AsGaO2S in P4mm was studied in MACE-MPA-0 (machine-learned potential), where its average volume per atom equals 14.4 Å³ per atom.

hexagonal tungsten disilicide (+2% uniaxial strain along [0001]) was studied in SCAN, where its calculated E_g (direct) equals 0.919 eV.

Mo2In2C in P6_3/mmc (-1% biaxial strain in the (0001) plane) was studied in r2SCAN meta-GGA, where its average DOS within approximately ±0.2 eV of the Fermi level equals 0.422 states/eV per atom, its E_strained − E_unstrained equals 3.049 meV per atom and its mean in-plane normal stress in the tension-positive convention equals -2.856 GPa.

Au3AgSn3 in Cm (-1% biaxial strain in the (100) plane) was studied in TM, where its average volume per atom equals 21.2 Å³ per atom.

zinc silicon nitride (ZnSiN2) in P-6m2 was studied in r2SCAN+rVV10, where its average DOS within approximately ±0.2 eV of the Fermi level equals 0.256 states/eV per atom and its average Fermi velocity equals 5.239 10⁵ m/s.

LuAgS2 in I41md was studied in DFT (PBEsol), where its calculated band gap equals 0.81 eV.

delafossite YCuO2 in R-3m (-1.2% biaxial strain in the (10-10) plane) was studied in GW (G0W0 from PBE), where its calculated band gap equals 3.73 eV. Experiment gives unstrained YCuO2 (phase not stated) an optical gap of 3.5 eV.

BaLi2HfSe4 in I-42m was studied in PET-OMAD-S (machine-learned potential), where its average volume per atom equals 26.3 Å³ per atom.

C6H2F4O2 in P2_1/c was studied in r2SCANh, where its calculated E_g (direct) equals 4.104 eV.

Ag2HgPbS2Te2 in C2 was studied in HSE06 hybrid DFT (remark: doubtful), where its calculated E_g (direct) equals 0.203 eV.

Within HSE06 hybrid DFT, Al5P2As3 in I-4m2 (at 2 GPa) is found to have an average volume per atom of 21.4 Å³ per atom.

Within rVV10, MnSnSe4 in P2/m (spins up-up-down-down) is found to have an average distance from each atom to its closest neighbor of 2.570 Å.